HSE06 on r2SCAN geometries gives an In atom (neighbours O at 2.07, 2.07, 2.08, 2.17 and 2.38 Å; nearest metal In at 3.20 Å; 3.88 Å from the defect) at interstitial H (charge 0; as H on metal; nearest metals Zn at 1.7 Å, Zn at 2.0 Å, Ga at 2.7 Å, Zn at 2.9 Å and In at 3.2 Å) in a-InGaZnO<sub>4</sub> (remark: a learned potential made the glass; this method's Ga and In couplings were 30 to 70% too small in two measured radicals; the isotropic part lacks core polarization; this form is never the stable one in HSE06) an isotropic part of the ¹¹⁵In hyperfine tensor of -28.9 MHz, a smallest-magnitude principal value of the ¹¹⁵In hyperfine tensor of -28.0 MHz, a principal hyperfine parameter A<sub>ii</sub> of ¹¹⁵In (second largest in magnitude) of -29.0 MHz and an A<sub>max</sub>(¹¹⁵In) (hyperfine principal value of largest magnitude) of -29.7 MHz.